| Formula | Symmetry | System | Method | Remark | Calculated E_gap [eV] | experiment |
|---|---|---|---|---|---|---|
| Cl6KMgSb(11-20) surface | P312 | 6.7 Å film | HSE | - | 4.84 | - |
| Al5BaPd2 | Immm | - | HISS | - | 0.00 | - |
| L12 ZrAl3 | Pm-3m | (111) surface, 11.8 Å film | HSE | - | 0.00 | bulk ZrAl3 (tetragonal, I4/mmm): band gap = 0 eV (a metal, no gap) |
| Ge2NiPdPt2(11-20) surface | P3m1 | 6.0 Å film | PBEsol+DMFT | - | 0.00 | - |
| NbCoTe2 | P3m1 | - | HSE03 | - | 0.71 | - |
| Au2NiZn | P4mm | - | SG4 | - | 0.00 | - |
| ordered CdS0.2Se0.2Te0.6(010) surface | Cm | 8.9 Å film | TM | - | 1.62 | - |
| Ir3Nb | P6_3/mmc | - | HSE | - | 0.00 | - |
| Ca4Se3 | R-3m | (10-11) surface, 10.6 Å film | r²SCAN | - | 0.00 | - |
| WNiSi | Pnma | (001) surface, 3.5 Å film | HISS | - | 0.00 | - |
| RuTa4W | - | (110)-oriented film, about 9 Å thick, with Co for the outermost Ru | HSE | - | 0.00 | - |
| Ba2Ag | I4/mmm | - | HSE | - | 0.00 | - |
| C4HfMoNb2 | C2/m | - | AM05 | - | 0.00 | - |
| Mg2Pd3Sn2(11-20) surface | R3m | 6.7 Å film | HSE | - | 0.00 | - |
| TlMnCl3 (thallium manganese chloride) | Pnma | (010)-oriented surface, 5.6 Å film | GGA-PBEsol | - | 1.80 | - |
| InN3Sc2(001) surface | Cmcm | 4.5 Å film | HSE | - | 2.48 | - |
| Sn2PtS4Se2 | Cm | sheet, 2 layers | rev-vdW-DF2 | - | 0.95 | - |
| ordered ZrZnGa0.5Al0.5(11-20) surface | P-6m2 | 8.5 Å film | HSE | - | 0.00 | - |
| BaO3(010) surface | Aea2 | 10.7 Å film | TASK | doubtful | 3.90 | - |
| Fe2GaMn(110) surface | Fm-3m | 7.9 Å film | PBEsol+DMFT | not the ground state | 0.00 | - |
| N4NbTiZr2(110) surface | P4mm | 8.9 Å film | HSE | - | 0.00 | - |
| AuMgPdZn | F-43m | - | HSE | - | 0.00 | - |
| MgTiTa | P4/nmm | - | HSE | - | 0.00 | - |
| CSbTi2(11-20) surface | R-3m | 9.6 Å film | vdW-DF-cx | - | 0.00 | - |